Calculated properties

Formula & Case & Theory & Remark & Electron affinity [eV] \\
\hline
W$_3$SSe$_5$ & nanosheet & PBEsol & doubtful & 3.57 \\